Computed values

Calculations on Ru(0001) with adsorbed CH3CC with rev-vdW-DF2 yield a shortest interfacial C–Ru bond, adsorbate C to surface Ru of 1.97 Å, a r_max(C–C), adsorbate-internal bonds of 1.50 Å and a C–H bond length in the adsorbate of 1.10 Å.